Al$_{2}$GaInSb$_{4}$ (space group No. 12) by PBEsol → mean atomic volume 24.2 Å3/atom
MgCdTe2 (space group Pmn21) by r2SCAN+SOC → mean atomic volume 34.5 Å3/atom